DFT results

DFT (r2SCAN) gives Rh2GaAl [P4/mmm] an E_form of -0.9 eV atom⁻¹. r2SCAN+rVV10 gives Sc5Te4Se4 [P-1] an E_form of -1.6 eV atom⁻¹. As measured, WN (δ, WC-type, P-6m2) has a formation enthalpy of -24.5 kJ/mol, or -0.127 eV/atom (298 K). DFT (r2SCAN) gives tungsten mononitride (WN) [P6_3mc] an E_form of -0.3 eV atom⁻¹. DFT (r2SCAN) predicts that ZnGa2GeP4 [I-4] (spin-unpolarized) has an E_form of -0.4 eV atom⁻¹. hybrid DFT (HSE06) predicts that Y3SbO6 [I2_13] has an E_form of -3.0 eV atom⁻¹. r2SCAN+rVV10 gives Cs10Ag5MnTa4Te20 [Fddd] an E_form of -0.8 eV atom⁻¹. DFT-PBEsol gives CsNaO [P2_13] an E_form of -1.1 eV atom⁻¹. DFT (r2SCAN) predicts that KLiMg11O10F4 [P-3m1] has an E_form of -3.1 eV atom⁻¹.